Simulation summary

According to RPA@r2SCAN, trigonal Hf₃C₂ (P3̄m1, no. 164) has a formation energy of -0.84 eV per atom.